DFT results

Task: estimate the r2SCAN result for Cd4BeSe5 in I-4 (remark: signs depend on the cell's orientation).
Answer: NLO coefficient d14 18.2 pm/V and NLO coefficient d31 14.8 pm/V